Within GGA-PBEsol, tetragonal Ba2O6TiZr [I4/mmm] (in the Pb2ZrTiO6 lattice) is found to have a min. optical phonon freq. at Γ (imag. as negative) of -79.05 cm^-1, a mean clamped-ion dielectric constant of 5.672, a n_avg (long-wavelength limit, mean over directions) of 2.382 and a birefringence (n_e − n_o) of -0.025.

Na2Cu2TeO6 [C2/m] (+1.5% uniaxial strain along [001]) was studied in GGA-PBEsol, where its net magnetic moment μ equals 0.00 μB per atom.

trigonal SSeZn2 [P3m1] (uniaxially strained by +4.5% along [11-20]) was studied in HSE03, where its theoretical smallest direct gap equals 2.160 eV.

Within PBE+D3(BJ), hexagonal MoS4W [P-6m2] (+5.4% [1-100]/[0001] shear strain) is found to have a hole effective mass (harmonic mean over directions) of 0.672 m_0, a strain energy per atom of 3.051 meV atom⁻¹ and a shear stress τ of 0.857 GPa.